{"formula": "CrNbI6", "sg": "R3", "xc": "r2SCAN", "net moment [μB/atom]": 0.62}
{"formula": "Ga12Al3BiP16", "sg": "I-43m", "xc": "r²SCANh", "net moment [μB/atom]": 0.00}
{"formula": "potassium zirconate", "sg": "Pnma", "xc": "HSE06", "net moment [μB/atom]": 0.00}
{"formula": "SrAg6Ge2", "sg": "P4/mmm", "xc": "r2SCAN", "net moment [μB/atom]": 0.00}
{"formula": "TiTa3Nb2", "sg": "Cmmm", "xc": "PBEsol", "net moment [μB/atom]": 0.00}
{"formula": "Cu5S4", "sg": "P63/mmc", "xc": "r2SCAN", "net moment [μB/atom]": 0.00}
{"formula": "LaInO", "sg": "P4/nmm", "xc": "r2SCAN", "net moment [μB/atom]": 0.00}
{"formula": "Tl3VSe4", "sg": "I-43m", "xc": "r2SCAN", "net moment [μB/atom]": 0.00}
{"formula": "Cd15CrSi16N32", "sg": "P1", "xc": "r2SCAN", "remark": "the magnetic order is undecided", "net moment [μB/atom]": 0.06}
{"formula": "Li3PdAu4", "sg": "P4/mmm", "xc": "r2SCAN", "net moment [μB/atom]": 0.00}
{"formula": "TlPdF6", "sg": "P-1", "xc": "r²SCAN+rVV10", "net moment [μB/atom]": 0.00}
{"formula": "AuSbSO2F6", "sg": "P21/c", "xc": "r2SCAN", "net moment [μB/atom]": 0.00}